| Crystal | Symmetry | Method | Remark | net magnetic moment μ [μB/atom] |
|---|---|---|---|---|
| chalcopyrite copper gallium telluride | No. 122 | r²SCANh | - | 0.00 |
| AlHf₄P | No. 97 | r2SCAN | - | 0.00 |
| MoO₄Tm | No. 15 | r2SCAN | 4f moments left out | 0.00 |
| AcNbO4 | Cmc21 | r2SCAN | - | 0.00 |
| GdI₆Tl₃ | No. 14 | r2SCAN | the magnetic order is undecided | 0.70 |
| GeLi₂S₄Sr | No. 121 | r2SCAN | - | 0.00 |
| Ga₈RhSc₂ | No. 123 | r2SCAN | - | 0.00 |
| ReTiW | No. 63 | r²SCAN+rVV10 | - | 0.00 |
| Ba2Nb5O9 | P4/mmm | r²SCAN+rVV10 | - | 0.00 |
| Hg₃Li | No. 194 | r2SCAN | - | 0.00 |
| F₃NS | No. 62 | HSE06+D3 | - | 0.00 |
| In₃₁S₁₆Se₃₂Y | No. 8 | HSEsol | - | 0.00 |
| BaGeN₂ | No. 61 | HSE06 | - | 0.00 |
| Ta3O6N | C2/m | r²SCAN+rVV10 | - | 0.00 |
| BeSe₄Zn₃ | No. 121 | r²SCAN+rVV10 | - | 0.00 |
| NpGaGe2 | P4/mmm | r2SCAN | - | 0.00 |
| C₂TaTi₃ | No. 166 | r²SCAN+rVV10 | - | 0.00 |
| Br₄Rb₂Sr | No. 55 | r2SCAN | - | 0.00 |
| Y4IrSe3 | Cmmm | r²SCAN+rVV10 | - | 0.00 |
| Ni₅P₂ | No. 185 | r2SCAN | - | 0.00 |
| Cd2SnGeP4 | I-4 | HSE06 | - | 0.00 |
| Lu2Se | P63/mmc | r2SCAN | - | 0.41 |
| Cd₂FeI₆ | No. 162 | r²SCAN+rVV10 | - | 0.00 |
| O₁₆RhZr₇ | No. 1 | r2SCAN | the magnetic order is undecided | 0.04 |
| CoGaV₆ | No. 200 | r2SCAN | - | 0.00 |
| Sc7InAl24N32 | Cmm2 | r²SCANh | - | 0.00 |
| Cu₂O₂Sr | No. 141 | r2SCAN | - | 0.00 |
| Pd₃SiY₄ | No. 25 | r²SCAN+rVV10 | - | 0.00 |
| Au₂Sr | No. 74 | r²SCAN+rVV10 | - | 0.00 |
| Nb₃S₂ | No. 139 | LDA | - | 0.00 |
| Cu₂NaNbS₄ | No. 40 | r²SCAN+rVV10 | - | 0.00 |
| SrRh6Ge4 | P-6m2 | r2SCAN | - | 0.00 |